Simulation summary

GGA-PBEsol run on AmOCl (P4/nmm), (101) surface, 6.8 Å film (remark: doubtful) finished: workfunction = 3.31 eV
GGA-PBEsol run on (101) Al2 Ba1 Ge2 surface (#139), 16.1 Å film finished: workfunction = 4.05 eV
HSE run on (10-10) Cu5 Ni1 surface (#164), 4.3 Å film (remark: doubtful) finished: workfunction = 4.36 eV
r²SCAN run on (100) Ce1 Sb1 Te1 surface (#129), 8.6 Å film (remark: doubtful: the cell isn't fully relaxed) finished: workfunction = 4.23 eV
HSE run on Co2 Ni1, (001) thin film, about 10 Å thick ({100} on the underlying cubic axes), with Fe for the outermost Co finished: workfunction = 4.53 eV
optB88-vdW run on (11-20) Al1 Pt1 Sr2 surface (#160), 10.8 Å film finished: workfunction = 3.01 eV
GGA-PBEsol run on (101) As1 Sc1 Y1 surface (#129), 3.6 Å film finished: workfunction = 3.50 eV
GGA-PBEsol run on (100) Au3 Bi2 Sb1 surface (#63), 6.8 Å film finished: workfunction = 4.22 eV
N12 run on (0001) Hf3 Mg3 Zr1 surface (#176), 7.4 Å film finished: workfunction = 3.78 eV
HSE run on Y3Fe4Ga4 (I-43m), (001) surface, 10.9 Å film (remark: doubtful) finished: workfunction = 4.56 eV
r²SCAN run on FeGe2 (iron digermanide) (#140), (100) facet, 11.6 Å film finished: workfunction = 4.93 eV
r²SCAN run on TaRu3, (0001) film, about 9 Å thick finished: workfunction = 4.55 eV
HISS run on Ti3Al (P63/mmc), (10-11) surface, 13.5 Å film finished: workfunction = 3.92 eV
r²SCAN run on (001) Sc1 Ti3 surface (#59), 10.4 Å film finished: workfunction = 3.39 eV
GGA-PBEsol run on (0001) Ni2 Rh1 Sc4 surface (#166), 7.2 Å film finished: workfunction = 2.65 eV
MS-PBEl run on SrCaGa2 (Amm2), (110) surface, 9.1 Å film finished: workfunction = 2.87 eV